Calculated properties

We ran r2SCAN+U shifted to the HSE06 gap on MnLa<sub>2</sub>CaO<sub>6</sub> (space group #148) and found that its refractive index in the long-wavelength limit is 2.16, its ε<sub>inf</sub> is 4.67, its optical constant n at 589 nm is 2.22, its birefringence in the long-wavelength limit is 0.053, its refractive-index anisotropy at 589 nm is 0.056 and its reciprocal dispersive power is 25.